When AgNaF$_2$ (space group R-3m, No. 166) is calculated with DFT (r2SCAN) (remark: doubtful), the directional harmonic mean hole mass ⟨1/m$_h$*⟩⁻¹ is 1.453 mₑ.
We ran hybrid DFT (HSE06) on a neutral vacancy on the zirconium sublattice in Ti$_2$Zr$_2$HfN$_5$ (space group Immm, No. 71) (50-atom cell) and found that its D(E) averaged from about 0.4 eV below to about 0.4 eV above E$_F$ is 0.287 states/eV per atom.
We ran hybrid DFT (HSE06) on a neutral In-on-Ti antisite (15-fold site) in Ti3InN (space group Cmmm) (30-atom cell) and found that its D(E) averaged from about 0.4 eV below to about 0.4 eV above E$_F$ is 0.471 states/eV per atom.
When a neutral yttrium antisite on the silver site in AgPt$_2$Y$_5$ (space group I4/mcm, No. 140) (32-atom cell, from the pure elements) is calculated with PET-OMat-S (machine-learned potential), the defect formation enthalpy ΔH$_f$ is 1.7 eV.
When a neutral titanium self-interstitial in Ti$_4$N (space group Pm-3m, No. 221) (35-atom cell) is calculated with DFT (r2SCAN), the largest displacement of a host atom is 1.083 Å.
When AgMg$_3$Ca$_4$Sr$_4$ (space group P1, No. 1) is calculated with DFT-PBEsol (remark: doubtful: the cell and its end members may not have kept one structure), the formation energy referenced to the C2/m phases of SrCaAg and SrCaMg is 13.64 meV per atom.
We ran DFT (r2SCAN) on a neutral magnesium antisite on the silicon site (site 1 of 2) in MgSiO$_3$ (space group Imm2, No. 44) (30-atom cell) and found that its total magnetization of the cell is 2 μB and its largest atomic spin magnetic moment is 0.321 μB.
When a neutral tin antisite on the thallium site in Sn$_2$Tl$_2$S$_3$ (space group C2/c, No. 15) (28-atom cell, from the pure elements) is calculated with r2SCAN+SOC (remark: doubtful: it includes the strain energy of another functional's geometry), the defect formation enthalpy ΔH$_f$ is 0.8 eV.
We ran DFT (r2SCAN) on copper substituting for titanium in baddeleyite-type TiO$_2$ (space group P2$_1$/c, No. 14) (1 in 8) and found that its lattice constant a is 4.823 Å, its b lattice parameter is 4.823 Å, its c-axis lattice parameter is 5.092 Å, its doped-site bond distance d$_{avg}$, averaged over the 7 nearest neighbours is 2.064 Å and its relative change in volume per atom is 0.603 %.
We ran hybrid DFT (HSE06) on In substituting for Al in YGaAl2 (space group P4/mmm) (1 in 16) and found that its D(E) averaged from about 0.4 eV below to about 0.4 eV above E$_F$ is 0.298 states/eV per atom.
We ran hybrid DFT (HSE06) on VSn3S6Se2 (space group Cm) and found that its calculated max. energy gap near E$_F$ is 0.889 eV, its calculated occupied-unoccupied gap is 0.889 eV and its largest atomic spin magnetic moment is 1.104 μB.
We ran PET-MAD-S 1.6 (machine-learned potential) on a neutral vacancy on the arsenic sublattice (site 1 of 2) in BiLa$_4$As$_2$Se (space group P2/m, No. 10) (32-atom cell, from the pure elements) and found that its defect formation enthalpy ΔH$_f$ is 4.3 eV.
When iridium on a lattice site (site 2 of 2) in 4H-Ge (1 in 32) is calculated with optB88-vdW (remark: doubtful), the total magnetization of the cell is 0.206 μB and the largest atomic spin magnetic moment is 0.065 μB.
When W$_2$MoV$_8$Hf (space group P3m1, No. 156) is calculated with DFT (r2SCAN), the D(E) averaged from about 0.4 eV below to about 0.4 eV above E$_F$ is 0.676 states/eV per atom and the formation energy referenced to the P3m1 phases of HfV$_8$W$_3$ and HfV$_8$Mo$_3$ is 0.631 meV per atom.
When iridium substituting for platinum in NiAs-type SnPt (space group P6$_3$/mmc, No. 194) (1 in 16) is calculated with OFR2 (remark: doubtful), the D(E) averaged from about 0.4 eV below to about 0.4 eV above E$_F$ is 0.345 states/eV per atom.
We ran hybrid DFT (HSE06) on silicon substituting for arsenic in Ga$_2$InAsSb$_2$ (space group Imm2, No. 44) (20% Si) and found that its calculated occupied-unoccupied gap is 0.000 eV.
When iron substituting for platinum (next to 12 Pt) in Pt$_7$Mg (space group Fm-3m, No. 225) (3.57% Fe) is calculated with TM, the D(E) averaged from about 0.4 eV below to about 0.4 eV above E$_F$ is 0.957 states/eV per atom, the spin polarization near the Fermi level is 1.33 %, the total magnetization of the cell is 4.466 μB and the largest atomic spin magnetic moment is 3.198 μB.
When rubidium substituting for potassium (site 1 of 2) in TlK$_2$AsCl$_6$ (space group R3, No. 146) (1 in 6) is calculated with DFT (r2SCAN), the energy of substitution is -0.1 eV.
We ran LC-ωPBE on chalcopyrite MgGeAs$_2$ and found that its calculated band gap is 5.8 eV.
We ran r2SCAN+D3(BJ) on a sheet of SnGaBiTe (space group R3m, No. 160) (2 layers) (remark: doubtful) and found that its ionization energy is 4.0 eV.
When Al5As2Sb3 (space group R3m) is calculated with r2SCAN+SOC, the directional harmonic mean hole mass ⟨1/m$_h$*⟩⁻¹ is 0.224 mₑ.
When the (101) surface of Ti5Co4Al (space group P4/mmm) (8.5 Å film) is calculated with DFT (r2SCAN) (remark: doubtful), the D(E) averaged from about 0.2 eV below to about 0.2 eV above E$_F$ is 0.636 states/eV per atom, the spin polarization near the Fermi level is 29.26 % and the largest atomic spin magnetic moment is 1.440 μB.
When cadmium substituting for aluminum in calcium titanate-type Al$_2$MgO$_4$ (1 in 20) is calculated with HLE17, the total magnetization of the cell is 1.005 μB and the largest atomic spin magnetic moment is 0.347 μB.
When Cs4TeHI (space group I4mm) is calculated with MS1, the average electron effective mass is 0.42 mₑ.
When NpCs$_2$Br$_6$ (space group Fm-3m, No. 225) is calculated with r2SCANh (remark: doubtful), the calculated max. energy gap near E$_F$ is 2.002 eV and the calculated occupied-unoccupied gap is 2.002 eV.
When the (11-20) facet of Li$_2$KAsBr$_6$ (space group R-3, No. 148) (13.4 Å film) is calculated with PBEsol+D3 (remark: doubtful: it includes the strain energy of another functional's geometry), the surface energy γ is 0.3 J m-2.
We ran DFT-PBEsol on cadmium substituting for aluminum (12-fold site) in Al$_{16}$Ni$_7$Ti$_6$ (space group Fm-3m, No. 225) (1 in 16) and found that its energy of substitution is 1.6 eV.
When the (110) facet of Pt$_5$Fe (space group P4/mmm, No. 123) (3.9 Å film) is calculated with hybrid DFT (HSE06) (remark: doubtful: it includes the strain energy of another functional's geometry), the surface energy γ is 2.1 J m-2.
We ran vdW-DF3-opt1 on a neutral titanium antisite on the molybdenum site in AlMo$_2$Ti$_3$ (space group P4/mmm, No. 123) (24-atom cell, from the pure elements) (remark: doubtful: it includes the strain energy of another functional's geometry) and found that its defect formation enthalpy ΔH$_f$ is 0.2 eV.
We ran v2-sregTM on a neutral vacancy on the aluminum sublattice (site 3 of 4) in Al$_9$CuMo$_2$ (space group P312, No. 149) (36-atom cell) and found that its D(E) averaged from about 0.4 eV below to about 0.4 eV above E$_F$ is 0.517 states/eV per atom.
We ran HSE03 on Te substituting for Cl in a sheet of HfS2Cl2 (1 in 12) (remark: doubtful) and found that its electron affinity is 5.1 eV.
When the (100) facet of Na$_5$H$_4$F (space group C2/m, No. 12) (9.7 Å film) is calculated with DFT-PBEsol, the ionization energy is 3.8 eV.